{"compound": "Sr3Al2P4", "space_group": "C2/c", "method": "r2SCAN+rVV10", "ρ [g cm⁻³]": 3.30, "energy above the lowest-energy combination of other phases [meV/atom]": -50, "atomisation energy per atom [eV per atom]": 4.25}
{"compound": "Sc2MgHf", "space_group": "P4/mmm, #123", "method": "r²SCAN", "ρ [g cm⁻³]": 5.19, "energy above the lowest-energy combination of other phases [meV/atom]": 5, "atomisation energy per atom [eV per atom]": 4.05, "total density of states (TDOS) at EF [per eV per atom]": 0.88}
{"compound": "BiMnVO5", "space_group": "P-1, #2", "method": "r2SCAN+U", "ρ [g cm⁻³]": 5.80, "energy above the lowest-energy combination of other phases [meV/atom]": -20}
{"compound": "Ba3Cr2S6", "space_group": "R-3c, #167", "method": "r²SCAN", "ρ [g cm⁻³]": 4.48, "energy above the lowest-energy combination of other phases [meV/atom]": 26, "atomisation energy per atom [eV per atom]": 4.60}
{"compound": "LaC2IO6", "space_group": "C2/c, #15", "method": "r2SCAN+rVV10", "ρ [g cm⁻³]": 4.30, "energy above the lowest-energy combination of other phases [meV/atom]": 38, "atomisation energy per atom [eV per atom]": 5.75}
{"compound": "PdTi2O6", "space_group": "P42/mnm", "method": "r2SCAN+U", "ρ [g cm⁻³]": 5.22, "energy above the lowest-energy combination of other phases [meV/atom]": 27}
{"compound": "Ba3ScBi3", "space_group": "Cmce, #64", "method": "r2SCAN+rVV10", "ρ [g cm⁻³]": 6.09, "energy above the lowest-energy combination of other phases [meV/atom]": 8, "atomisation energy per atom [eV per atom]": 3.74}
{"compound": "PtSnTe", "space_group": "P213, #198", "method": "r²SCAN", "ρ [g cm⁻³]": 10.46, "energy above the lowest-energy combination of other phases [meV/atom]": 14, "atomisation energy per atom [eV per atom]": 4.29}